DFT results

crystal	space group	system	theory	remark	formation energy for E$_{F}$ in the middle of the band gap [eV]	preferred defect charge q with the electron chemical potential at mid-gap [e]
ordered Hf$_{0.5}$Zr$_{0.5}$O$_{2}$	P2$_{1}$	Er-for-Zr substitution (ErZr), ordered alloy, chemical potentials referenced to the elemental phases	r2SCAN with HSE06 band edges	the guest's 4f shell is frozen; not checked against measurements	0.58	-1